Computed values

Formula; Symmetry; Method; Cr local moment [μ_B]
rhombohedral CrV₆Sb₃O₂₄; R3; r2SCAN+U; 2.33